amorphous In-Ga oxide (In:Ga = 1:2), Ga atom (neighbours O at 1.82, 1.82 and 1.88 Å; nearest metal In at 3.01 Å; 1.71 Å from the defect) with the most spin in its sphere at an O vacancy (charge +1; the missing O was bonded to 2 In and 2 Ga; nearest metals Ga at 1.7 Å, In at 2.0 Å, In at 2.4 Å, Ga at 2.5 Å and Ga at 3.4 Å) by LAK on r2SCAN geometries (remark: not checked against measurements; a learned potential made the glass; the isotropic part lacks core polarization; this form is never the stable one in HSE06) → isotropic hyperfine coupling a_iso of gallium-69 1113 MHz, principal ⁶⁹Ga hyperfine coupling constant of smallest magnitude 1045 MHz, principal ⁶⁹Ga hyperfine coupling constant of intermediate magnitude 1046 MHz, ⁶⁹Ga hyperfine coupling A_zz (largest-magnitude principal value) 1247 MHz
a free-standing (001) film of 6 cation layers cut from monoclinic (P21/c) HfO2, with 1 HF taken up on each face per 26 Å² cell by r2SCAN+rVV10 (remark: not checked against measurements) → mean metal–ligand bond distance ⟨d⟩ in metal layer 1 numbered from the surface and averaged over the two faces 2.101 Å, mean metal–ligand bond distance ⟨d⟩ in metal layer 2 numbered from the surface and averaged over the two faces 2.123 Å, mean metal–ligand bond distance ⟨d⟩ in metal layer 3 numbered from the surface and averaged over the two faces 2.125 Å
low-cristobalite SiO2 (101) facet terminated by single silanols at 4.9/nm², Cl atom (in ClMoO2; bonded to Mo) of the adsorbed product of the step O-SiMe3* + MoO2Cl2 → O-MoO2Cl* + SiMe3Cl (earlier: SiMe3(NMe2) binds at O-H and loses NMe2 as HNMe2), adsorbed at an areal density of 0.61/nm² by r2SCAN ΔSCF on r2SCAN+rVV10 geometries (remark: not checked against measurements; the product may have lower forms) → Cl 2p3/2 binding energy shift relative to Cl bonded to Mo in gas-phase MoO2Cl2 -1.06 eV, Cl 2p3/2 BE shift, initial-state part (reference: Cl bonded to Mo in gas-phase MoO2Cl2) -0.40 eV, final-state component ΔE_final of the Cl 2p3/2 shift from Cl bonded to Mo in MoO2Cl2 gas -0.66 eV
the aqueous cleavage of the Si-O bond of Si(CH3)2-O in the ring Si(CH3)2O(SiH2O)2 (a cluster model of a low-k organosilicate) by acid hydrolysis with H3O⁺, 3 further explicit waters, etchant at 1 mol/L, direct path with no adduct by r2SCAN-D4/SMD//B3LYP-D4 (remark: this method missed its lab check; probably too high, as the hydronium must stay beside the bond) → Gibbs free energy of the reactant complex relative to the separated reactants at 25 °C 33.3 kJ/mol, G(TS) − G(separated reactants) at 25 °C for forming Si-O, breaking Si-O and transferring 2 H 99.3 kJ/mol, G(product complex) − G(separated reactants) at 25 °C 35.8 kJ/mol
cubic Al2Sc (space group #227), Cl substituting for Sc by r2SCAN + defect scattering theory (remark: not checked against measurements) → residual resistivity per atomic percent in the dilute limit 30.0 μΩ cm per at.%
Si3Ge in the P-4m2 structure with 2.08% substitution of Ge by Te (2.5×10²⁰ cm⁻³), ordered alloy, periodically repeated neutral dopants, lattice constants fixed at the undoped r2SCAN values, no SOC by DFT-r2SCAN (remark: not checked against measurements) → shift with doping of the lowest-lying state of the split conduction band minimum (CBM) -0.171 eV, lowest-sublevel spectral weight of the split conduction band minimum (CBM) 80 %, shift of the second-lowest split CBM level upon doping 0.211 eV, unfolded spectral weight of the second-lowest component of the split conduction band minimum 14 %
fragmentation of gaseous AlH(CF3) into AlH and CF3⁻ upon electron capture by PBE0-D3(BJ)//ωB97X-D3(BJ) (remark: not checked against measurements) → reaction threshold energy from thermochemistry at 0 K 0.39 eV
substitutional N at the O site in a-InGaZnO with In:Ga:Zn = 1:1:2, in place of an O atom that had two Ga neighbors at 1.79 and 1.85 Å and one Zn neighbor at 1.94 Å by HSE06 (relaxed in HSE06) (remark: a learned potential made the glass; not checked against measurements, and a related check on crystals missed; one site in one model) → reaction energy for filling the oxygen vacancy with ½N2 (charge state 0 → -1, Fermi level at the CBM, negative if favorable) 0.26 eV